Computed values

Q: What does rVV10 give for Mn2Pd3Ge in P-3m1 (at 6 GPa)?
A: The total magnetic moment per atom is 1.41 Bohr magnetons per atom.

Task: estimate the LDA result for MnZn$_7$ in No. 166.
Answer: total magnetic moment per atom 0.00 Bohr magnetons per atom

Q: What does PBEsol+SOC give for CoGeLa in No. 129?
A: The total magnetic moment per atom is 0.13 Bohr magnetons per atom.

Q: What does M05-2X give for C$_2$NiO$_6$Pb in No. 166 (at 5 GPa)?
A: The total magnetic moment per atom is 0.20 Bohr magnetons per atom.